When AlLiS2 [Pmc21] is calculated with r²SCAN, the formation energy is -1.46 eV/atom.
We ran GGA-PBE on Hg2NaPb2Sr [P-6m2] and found that its formation energy is -0.32 eV/atom.